DFT results

With r²SCAN on HSE06 geometries, we obtain for a P atom occupying an O lattice site (PO) in IGZO (space group No. 10) (row-ordered Ga/Zn, q = 0, S = 1/2, O site coordinated by 2 Ga and 2 Zn (mean distance 2.03 Å), approximately Cs symmetry) (remark: this charge is never the stable one) a net spin on all the Ga atoms of 0.00 electrons, a net spin on all the In atoms of 0.00 electrons, a net spin on all the O atoms of 0.34 electrons, a net spin on all the P atoms of 0.55 electrons and a net spin on all the Zn atoms of 0.11 electrons.